First-principles data

compound	symmetry	theory	result
triclinic C12H11Cl2HgNOS	P-1, No. 2	r2SCAN+rVV10	electron effective mass mn* (density of states) 2.0 m₀; conduction band effective density of states Nc at 300 K 7.3e+19 cm⁻³; energy offset of the second conduction band from the first 0.14 eV; hole effective mass mh* 28 m₀; hole DOS effective mass 12 m₀; valence band effective density of states Nv at 300 K 1.1e+21 cm⁻³
tetragonal Y5RuAu4	P4/mmm, No. 123	DFT (r2SCAN)	worst-axis ρ0λ 17.1 ×10⁻¹⁶ Ω m²
orthorhombic Ba3In2Sn3	Cmcm, No. 63	DFT (r2SCAN)	mean Bader charge on barium atoms 1.19 e; mean Bader charge on indium atoms -0.28 e; mean Bader charge on tin atoms -1.00 e
CaPd4P2	Cmmm	DFT (r2SCAN)	mean atomic volume 16 Å^3/atom
rhombohedral LaFeNi2	R-3m, No. 166	DFT (r2SCAN)	interband ε2 at 0.5 eV 62; interband ε2 at 0.75 eV 60; interband ε2 at 1 eV 45; interband ε2 at 1.25 eV 25; interband ε2 at 1.5 eV 22; interband ε2 at 2 eV 22
monoclinic Ba3(UO2)2(As2O7)(AsO4)2	C2/c, No. 15	hybrid DFT (HSE06)	theoretical direct gap Eg^dir 4.52 eV; theoretical SOC-corrected band gap 4.30 eV; theoretical smallest same-k valence-to-conduction gap with SOC 4.30 eV
tetragonal PdCu4	I4/m, No. 87	DFT (r2SCAN)	formation enthalpy -0.1 eV per atom
cubic Rb4AcNp3O12	Im-3m, No. 229	DFT (r2SCAN)	shortest Np–O distance 1.96 angstrom; shortest Ac–O distance 2.43 angstrom; shortest Rb–O distance 3.11 angstrom